{"compound": "AuPdNb6", "space_group": "Pm-3", "method": "DFT-LDA", "net spin moment [μB/atom]": 0.00}
{"compound": "Nb3Ba2O7", "space_group": "P4/mmm", "method": "DFT (r2SCAN)", "net spin moment [μB/atom]": 0.00}
{"compound": "Li2PtP", "space_group": "P-6m2", "method": "DFT (r2SCAN)", "net spin moment [μB/atom]": 0.00}
{"compound": "GaLuLi2", "space_group": "Fm-3m", "method": "DFT (r2SCAN)", "net spin moment [μB/atom]": 0.00}
{"compound": "FeNi2Si", "space_group": "P4/mmm", "method": "DFT (r2SCAN)", "net spin moment [μB/atom]": 0.00}
{"compound": "CrLiSe2", "space_group": "I4_1/amd", "method": "r²SCAN+rVV10", "net spin moment [μB/atom]": 0.75}
{"compound": "InNi2La2", "space_group": "Cmmm", "method": "DFT (r2SCAN)", "net spin moment [μB/atom]": 0.00}
{"compound": "Zr5Sb3P", "space_group": "P6_3/mcm", "method": "DFT (r2SCAN)", "net spin moment [μB/atom]": 0.00}
{"compound": "Na5SbS4Cl2", "space_group": "Amm2", "method": "r²SCAN+rVV10", "net spin moment [μB/atom]": 0.00}
{"compound": "Hg2SrP2", "space_group": "P-3m1", "method": "r²SCAN+rVV10", "net spin moment [μB/atom]": 0.00}
{"compound": "tungsten(VI) dioxydibromide (WO2Br2)", "space_group": "Fmm2", "method": "r²SCAN+D4", "net spin moment [μB/atom]": 0.00}
{"compound": "C2H", "space_group": "R-3m", "method": "HSE06+D3", "net spin moment [μB/atom]": 0.00}
{"compound": "BiHgLi6", "space_group": "R-3m", "method": "DFT (PBEsol)", "net spin moment [μB/atom]": 0.00}
{"compound": "Be3Pt2", "space_group": "I4/mmm", "method": "r²SCAN+rVV10", "net spin moment [μB/atom]": 0.00}
{"compound": "TlKC4", "space_group": "Cmmm", "method": "r²SCAN+rVV10", "net spin moment [μB/atom]": 0.00}
{"compound": "Bi3SbTe2Se4", "space_group": "R3m", "method": "r²SCAN+rVV10", "net spin moment [μB/atom]": 0.00}
{"compound": "tantalum digermanide (TaGe2)", "space_group": "Cmcm", "method": "r²SCAN+rVV10", "net spin moment [μB/atom]": 0.00}
{"compound": "Al2IrSi", "space_group": "P6_3/mmc", "method": "DFT (r2SCAN)", "net spin moment [μB/atom]": 0.00}
{"compound": "RuVAs", "space_group": "F-43m", "method": "DFT (PBEsol)", "net spin moment [μB/atom]": 0.00}
{"compound": "AgLiF4", "space_group": "C2/m", "method": "DFT (r2SCAN)", "net spin moment [μB/atom]": 0.00}
{"compound": "Al20Mn2Th", "space_group": "Fd-3m", "method": "DFT (r2SCAN)", "remark": "the magnetic order is undecided", "net spin moment [μB/atom]": 0.21}
{"compound": "ZrIBr", "space_group": "C2/m", "method": "r²SCAN+rVV10", "net spin moment [μB/atom]": 0.00}
{"compound": "CdBaTe2", "space_group": "P2_1/c", "method": "r²SCAN+rVV10", "net spin moment [μB/atom]": 0.00}
{"compound": "cadmium diarsenide (CdAs2)", "space_group": "I4_122", "method": "r²SCAN+D4", "net spin moment [μB/atom]": 0.00}
{"compound": "MoTi2B4", "space_group": "Pmm2", "method": "DFT (r2SCAN)", "net spin moment [μB/atom]": 0.00}
{"compound": "ordered Ba0.5Ca0.5CO3", "space_group": "R32", "method": "DFT (r2SCAN)", "net spin moment [μB/atom]": 0.00}
{"compound": "ZnICl", "space_group": "I2_12_12_1", "method": "DFT (r2SCAN)", "net spin moment [μB/atom]": 0.00}
{"compound": "half-Heusler yttrium palladium bismuthide", "method": "DFT (r2SCAN)", "net spin moment [μB/atom]": 0.00}
{"compound": "MgBC", "space_group": "P-6m2", "method": "DFT (r2SCAN)", "net spin moment [μB/atom]": 0.00}
{"compound": "CaI3(SCN)", "space_group": "P21", "method": "r²SCAN+rVV10", "net spin moment [μB/atom]": 0.00}
{"compound": "strontium hydride iodide (SrHI)", "space_group": "P4/nmm", "method": "DFT (r2SCAN)", "net spin moment [μB/atom]": 0.00}
{"compound": "LiK2AsF6", "space_group": "Fm-3m", "method": "DFT (r2SCAN)", "net spin moment [μB/atom]": 0.00}